clean InN(0001) 2x2, In adatom model, neutral Mg atom on In's site, in-plane supercell area 1.30 nm² / r2SCAN+rVV10 (remark: the polar slab has an unscreened field) / mean length of the Mg atom's bonds to the host (in an adatom's place) 2.92 Å / mean length of the Mg atom's bonds to the host (in the top atomic layer (a threefold site)) 2.03 Å / average magnesium–host bond length (magnesium in the third atomic layer) 2.10 angstrom / mean length of the Mg atom's bonds to the host (in the fifth atomic layer) 2.10 Å